Computed values

Task: estimate the perturbation theory (r2SCAN) result for wurtzite gallium antimonide (temperature: 900, bands: hse06, carriers: electrons, doping: 19).
Answer: electronic permittivity, as AMSET was given it 14.3